With LDA, we obtain for neutral antisite cadmium on the tellurium sublattice (next to 3 Ni and 3 Ti) in a sheet of cadmium nickel titanium telluride CdNiTiTe4 (28-atom cell, chemical potentials of the pure elements) (remark: doubtful: it includes the strain energy of another functional's geometry) a defect formation enthalpy ΔH_f of 1.21 eV.

Calculations on a neutral Nb vacancy in NbSnS2 [P63/mmc] (32-atom cell, from the pure elements) with PBEsol (remark: doubtful: it includes the strain energy of another functional's geometry) yield a defect formation enthalpy ΔH_f of 5.53 eV.

Calculations on a neutral S vacancy (site 2 of 2) in Cd3S2Se [P31m] (36-atom cell, from the pure elements) with PET-OMat-S (machine-learned potential) yield a defect formation enthalpy ΔH_f of 2.48 eV.

Calculations on a neutral oxygen-site vacancy (site 1 of 4) in orthorhombic TaAsO5 [Pnma] (28-atom cell, chemical potentials of the pure elements) with revTPSS (remark: doubtful: it includes the strain energy of another functional's geometry) yield a defect formation enthalpy ΔH_f of 2.38 eV.

Calculations on a neutral selenium-site vacancy (site 5 of 6) in monoclinic Hf3ZrSe6Te2 [Pm] (24-atom cell, chemical potentials of the pure elements) with r2SCAN (remark: doubtful: it includes the strain energy of another functional's geometry) yield a defect formation enthalpy ΔH_f of 3.94 eV.

Calculations on a neutral oxygen-site vacancy (site 2 of 6) in orthorhombic hafnium zirconium oxide HfZr3O8 [Amm2] (24-atom cell, chemical potentials of the pure elements) with r2SCAN yield a defect formation enthalpy ΔH_f of 6.38 eV.

With LDA, we obtain for neutral antisite bromine on the chlorine sublattice (site 1 of 2) in orthorhombic Ru2Cl3Br3 [Amm2] (32-atom cell, chemical potentials of the pure elements) (remark: doubtful: it includes the strain energy of another functional's geometry) a defect formation enthalpy ΔH_f of 0.15 eV.

Calculations on neutral antisite yttrium on the gold sublattice in cubic YAu4Ag intermetallic [F-43m] (24-atom cell, chemical potentials of the pure elements) with LDA (remark: doubtful: it includes the strain energy of another functional's geometry) yield a defect formation enthalpy ΔH_f of -0.92 eV.

With PBE, we obtain for the neutral hydrogen interstitial in hexagonal Ta3CN2 [P-6m2] (24-atom cell, chemical potentials of the pure elements) a defect formation enthalpy ΔH_f of 0.03 eV.

Calculations on a neutral titanium-site vacancy in trigonal titanium cobalt nickel silicide TiCoNiSi6 [P3m1] (36-atom cell, chemical potentials of the pure elements) with MACE-MPA-0 (machine-learned potential) yield a defect formation enthalpy ΔH_f of 2.80 eV.

Calculations on a neutral lead-site vacancy in cubic Au4PbBi intermetallic [F-43m] (24-atom cell, chemical potentials of the pure elements) with MACE-MPA-0 (machine-learned potential) yield a defect formation enthalpy ΔH_f of 0.71 eV.

With PET-OMat-S (machine-learned potential), we obtain for neutral antisite tellurium on the selenium sublattice in monoclinic Ge4SSeTe2 [Pm] (-1.5% biaxial epitaxial strain on (010) (ordered-phase indexing), 32-atom simulation cell, elemental phases as reference) a defect formation enthalpy ΔH_f of 0.38 eV.

With revPBE, we obtain for a neutral nitrogen-site vacancy (site 1 of 2) in beta-V2N [P-31m] (27-atom host supercell, N-rich regime) (remark: doubtful: it includes the strain energy of another functional's geometry) a defect formation enthalpy ΔH_f of 2.99 eV.

Calculations on neutral antisite aluminum on the gallium sublattice in rhombohedral indium gallium aluminum oxide In2GaAlO6 [R3] (40-atom cell, chemical potentials of the pure elements) with PET-OMAD-S (machine-learned potential) yield a defect formation enthalpy ΔH_f of -2.66 eV.

With optB88-vdW, we obtain for a neutral In-on-As antisite (6-fold site) in Ca3In2As4 [Pnnm] (36-atom cell, from the pure elements) (remark: doubtful: it includes the strain energy of another functional's geometry) a defect formation enthalpy ΔH_f of 2.42 eV.

Calculations on a neutral magnesium-site vacancy in rutile MgF2 (-2.4% biaxial (001) strain, 24-atom supercell, Mg-rich conditions) with PBEsol yield a defect formation enthalpy ΔH_f of 12.96 eV.

With PBEsol, we obtain for a neutral cadmium-site vacancy (next to 4 Se) in tetragonal Cd2SeS [P-4m2] (24-atom cell, chemical potentials of the pure elements) (remark: doubtful) a defect formation enthalpy ΔH_f of 3.34 eV.

Calculations on neutral antisite iron on the titanium sublattice in orthorhombic titanium iron boride TiFeB2 [Pmn2_1] (32-atom cell, chemical potentials of the pure elements) with r2SCAN (remark: not the ground state; doubtful: it includes the strain energy of another functional's geometry) yield a defect formation enthalpy ΔH_f of 1.64 eV.

Calculations on a neutral O vacancy (2-fold site) in ZnSiO3 [C2/m] (30-atom cell, from the pure elements) with PBEsol+D3 (remark: doubtful: it includes the strain energy of another functional's geometry) yield a defect formation enthalpy ΔH_f of 5.96 eV.

Calculations on a neutral nitrogen-site vacancy (next to 6 Sc) in monoclinic scandium indium nitride Sc5InN6 [C2/m] (24-atom cell, chemical potentials of the pure elements) with PBE yield a defect formation enthalpy ΔH_f of 3.69 eV.

With PBE, we obtain for a neutral iron-site vacancy in cubic iron antimonide FeSb3 [Im-3] (32-atom host supercell, Fe-rich regime) a defect formation enthalpy ΔH_f of 1.14 eV.

Calculations on neutral antisite aluminum on the indium sublattice in rhombohedral indium gallium aluminum oxide InGa2AlO6 [R3] (40-atom cell, chemical potentials of the pure elements) with r2SCAN yield a defect formation enthalpy ΔH_f of -3.39 eV.

Calculations on a neutral Cu interstitial in hexagonal-diamond Ge [P63/mmc] (48-atom cell, from the pure elements) with PBEsol yield a defect formation enthalpy ΔH_f of 1.62 eV.

With rev-vdW-DF2, we obtain for the neutral krypton interstitial in trigonal Sn3GeS4Se4 [P-3m1] (36-atom cell, chemical potentials of the pure elements) a defect formation enthalpy ΔH_f of 1.68 eV.

Calculations on a neutral indium-site vacancy in tetragonal indium aluminum arsenide In2AlAs3 [I-4m2] (30-atom cell, chemical potentials of the pure elements) with MACE-MPA-0 (machine-learned potential) yield a defect formation enthalpy ΔH_f of 2.15 eV.

Calculations on neutral antisite antimony on the arsenic sublattice in CuAu-ordered Ga2AsSb (32-atom cell, chemical potentials of the pure elements) with PBEsol (remark: doubtful) yield a defect formation enthalpy ΔH_f of 0.28 eV.

With rev-vdW-DF2, we obtain for a neutral gallium-site vacancy in tetragonal indium gallium arsenide In2GaAs3 [I-4m2] (30-atom cell, chemical potentials of the pure elements) (remark: doubtful: it includes the strain energy of another functional's geometry) a defect formation enthalpy ΔH_f of 2.58 eV.

With PBE, we obtain for neutral interstitial palladium in MnP-type PdSi [Pnma] (32-atom host supercell, Si-rich regime) (remark: doubtful: it includes the strain energy of another functional's geometry) a defect formation enthalpy ΔH_f of 3.09 eV.

Calculations on a neutral Ti-on-Zr antisite in HfTiZr2O8 [I-42m] (24-atom cell, from the pure elements) with PBE yield a defect formation enthalpy ΔH_f of 1.48 eV.

With rev-vdW-DF2, we obtain for neutral antisite antimony on the arsenic sublattice in trigonal Ge2SbAsTe5 [P3m1] (36-atom cell, chemical potentials of the pure elements) a defect formation enthalpy ΔH_f of -0.26 eV.

With PET-OMAD-S (machine-learned potential), we obtain for a neutral molybdenum-site vacancy (site 4 of 4) in monoclinic Mo4Se3Te5 [Cm] (24-atom cell, chemical potentials of the pure elements) (remark: doubtful: it includes the strain energy of another functional's geometry) a defect formation enthalpy ΔH_f of 3.92 eV.

With PBEsol, we obtain for neutral antisite platinum on the silicon sublattice in orthorhombic hafnium platinum silicide HfPtSi [Pnma] (24-atom cell, chemical potentials of the pure elements) a defect formation enthalpy ΔH_f of 1.48 eV.